With PBEsol on HSE06 geometries, we obtain for the complex formed by a Hf vacancy and a W atom occupying a Hf lattice site in baddeleyite-type HfO2 (charge -3, spin 1/2, about C1 symmetry, nucleus: Hf with 7 O at 2.04 to 2.23 Å, 3.44 Å from the atom with the most spin) (remark: hardly checked against measurements for such a metal; the isotropic part lacks core polarization) an isotropic hyperfine coupling constant of ¹⁷⁷Hf of 17.0 MHz and a dipolar ¹⁷⁷Hf hyperfine coupling constant T (A∥ = a_iso + 2T) of 0.49 MHz.